Computed values

[a mean-field microkinetic model on rev-vdW-DF2 (worse than guessing on published processes)] NiCp2/Al(C2H5)3 thermal ALD process for Ni2Al3 on Al-terminated Ni2Al3(10-11), doses: 10 Pa for 2 s then 100 Pa for 10 s, with 5 s purges (remark: this model missed its lab check; the model has no sink for the precursor's carbon, so any that stays limits growth; no growth of Ni2Al3; that may be false, as this functional puts deposition too far uphill): net Al growth per cycle (100 °C) = 0.00 atoms/nm², net Ni growth per cycle (100 °C) = 0.00 atoms/nm²